According to r²SCAN, V_O + F near the interface of a-SiO₂ on a-InGaZnO₄ (model 2) (within non-crystalline InGaZnO₄, 3.4 Å from interface no. 2) (remark: one site in one model; includes a wider rearrangement of the stack; a lower structure may be missing; not checked against measurements) has a binding energy (positive if bound) relative to interstitial F 7.0 Å into the amorphous InGaZnO4 (Fermi level at the VBM of amorphous InGaZnO4) of 2.49 eV.